| crystal | space group | system | method | remark | result |
|---|---|---|---|---|---|
| (110) Hg2STe surface | I-42d | film 4.4 angstroms in thickness | DFT-PBEsol | - | E_surf 0.1 J/m2 |
| Ag4CuIn3 | P3m1 | neutral silver vacancy defect (site 3 of 4), supercell of 32 atoms | DFT-PBEsol | - | electronic density of states near the Fermi level (within about 0.4 eV) 0.299 states/eV per atom |
| TiAu2 | I4/mmm | Pt substituting for Ti, 1 in 9 | DFT-r2SCAN | - | ΔE_sub 2.0 eV |
| (110) FePt5Zn4 surface | P4/mmm | film 6.0 angstroms in thickness | DFT-r2SCAN | - | WF 4.8 eV |
| Ca2Rh3Zn | R-3m | neutral rhodium-on-zinc antisite defect, 24-atom cell, μi = μi(pure element) | rev-vdW-DF2 | doubtful: it includes the strain energy of another functional's geometry | ΔEf 0.1 eV |
| BaIn2O4 | I41/amd | substitutional phosphorus on the oxygen site, 1 out of 16 | DFT-HSE06 | doubtful: it includes the strain energy of another functional's geometry | ΔE_sub 5.0 eV |
| (110) Ir5Rh surface | Amm2 | film 3.5 angstroms in thickness | DFT-PBEsol | - | E_surf 3.0 J/m2 |
| (11-20) Ir2CoPt surface | R3m | film 4.0 angstroms in thickness | DFT-r2SCAN | - | net spin moment 0.6 Bohr magnetons per atom |